Computed values

## Ga2SiS (space group I-42d)
r2SCAN results
volume: 22 Å³/atom

## antimony sulfide (Sb2S3) (space group Pnma), scheme: MBD-FI, parts: chains
HSE06+MBD-FI (on r2SCAN+D3's structures) results
binding energy of chains in HSE06+MBD-FI: 354 meV/Å

## alpha-magnesium pyrovanadate
AMSET without the carriers' screening of phonons (r2SCAN's bands fitted to HSE06's, with spin-orbit coupling) results
share of polar phonons in the pure crystal's scattering of electrons at 900 K: 96 %
ratio of the best axis's peak power factor with electrons at 900 K by AMSET to the worst axis's at that doping: 1.7
peak power factor with electrons at 900 K by AMSET along the best axis: 0.2 μW/(cm K²)
conductivity with 10¹⁹ electrons per cm³ at 900 K by AMSET: 0.00 S/cm
mobility with 10¹⁹ electrons per cm³ at 900 K by AMSET: 0.0 cm²/(V s)

## SnPdSrSb (space group Cmcm), (010) face
r2SCAN+rVV10 results
surface energy: 0.8 J/m2

## SiAsS (space group P-1)
r2SCAN+rVV10 results
lattice thermal conductivity along a at 300 K by the Boltzmann equation in r2SCAN: 7.30 W/(m K)
lattice thermal conductivity along b at 300 K by the Boltzmann equation in r2SCAN: 19.38 W/(m K)
lattice thermal conductivity along c at 300 K by the Boltzmann equation in r2SCAN: 4.46 W/(m K)
free path beyond which half of the heat is carried at 300 K by the Boltzmann equation in r2SCAN: 59.7 nm
mean lattice thermal conductivity with one isotope of each element at 300 K by the Boltzmann equation in r2SCAN: 9.45 W/(m K)
share of the heat-carrying phonons' scattering that is by four-phonon collisions at 300 K by the Boltzmann equation in r2SCAN: 10.9 %

## YLa3Se6 (space group R-3)
DD-RSH-CAM with spin-orbit coupling results
theoretical excess of the least direct gap over the band gap by DD-RSH-CAM: 0.04 eV

## ordered Mg0.75Zn0.25Se (space group P-43m)
r2SCAN results
lattice thermal conductivity along a at 300 K by the Boltzmann equation in r2SCAN: 16.24 W/(m K)
lattice thermal conductivity along b at 300 K by the Boltzmann equation in r2SCAN: 16.24 W/(m K)
lattice thermal conductivity along c at 300 K by the Boltzmann equation in r2SCAN: 16.24 W/(m K)
free path beyond which half of the heat is carried at 300 K by the Boltzmann equation in r2SCAN: 132.3 nm
mean lattice thermal conductivity with one isotope of each element at 300 K by the Boltzmann equation in r2SCAN: 17.41 W/(m K)
share of the heat-carrying phonons' scattering that is by four-phonon collisions at 300 K by the Boltzmann equation in r2SCAN: 14.6 %

## SrNi5As3 (space group Cmcm), gap: HSE06
r2SCAN, with independent particles results
thickness for an optical density of 3 at 193 nm: 67 nm
film's refractive index n at 193 nm: 1.98
film's extinction coefficient k at 193 nm: 1.57

## Th4SiBi3 (space group P2/c), (010) face
r2SCAN+rVV10 results
work function: 3.7 eV

## MoTa3 (space group Fm-3m)
Ziman's formula (on r2SCAN's electron-phonon coupling, with PBEsol's spin-orbit correction) results
rise of the phonon-limited resistivity with temperature at 300 K in r2SCAN, with any correction for spin-orbit coupling: 0.357 % per K

## InScF6 (space group R-3)
r2SCAN, Reuss's bound at 300 K results
Reuss bulk modulus at 300 K by r2SCAN: 8.6 GPa

## CN (space group Pnnm)
HSE06 results
lattice thermal conductivity in its best direction at 300 K by the Boltzmann equation in HSE06: 962.71 W/(m K)

## Ti2NdLiO6 (space group Pmc2_1)
derived from the Bethe-Salpeter equation (on r2SCAN's bands, from G0W0's gap), with any spin-orbit correction results
photon energy of the first bright exciton, with its try's spin-orbit shift: 4.50 eV

## InGd2SbO7 (space group Imma)
derived from displacements and Berry phases for the dielectric response (r2SCAN) results
mean frequency of the polar vibrations: 127 cm⁻¹

## Na2VS2F (space group P-3m1)
r2SCAN+rVV10 results
remark: without scattering by spins
lattice thermal conductivity along a at 300 K by the Boltzmann equation in r2SCAN: 5.25 W/(m K)
lattice thermal conductivity along b at 300 K by the Boltzmann equation in r2SCAN: 5.25 W/(m K)
lattice thermal conductivity along c at 300 K by the Boltzmann equation in r2SCAN: 2.46 W/(m K)
mean lattice thermal conductivity with one isotope of each element at 300 K by the Boltzmann equation in r2SCAN: 4.34 W/(m K)
lattice thermal conductivity in its best direction at 300 K by the Boltzmann equation in r2SCAN: 5.25 W/(m K)

## CsCu3TiSe4 (space group P21/m), temperature: 300
PET-MAD, anharmonic (SCPH), on a structure that the potential relaxed and DFT didn't results
anharmonicity σ, without zero-point motion, at 300 K by SCPH in a learned potential: 0.30